Computed values

| formula | symmetry | functional | mean atomic volume [A^3/atom] |
|---|---|---|---|
| ScTiAs | #129 | GGA-PBEsol | 17.3 |